First-principles data

## In₂B₂AsSb₃ (Pmm2)
r2SCAN results
volume: 24.5 Å³ per atom

## In₃GaN₄ (indium gallium nitride) (P3m1), +2.4% biaxial strain parallel to (101̄0)
CHGNet 0.3.0 (machine-learned potential) results
volume: 15.3 Å³ per atom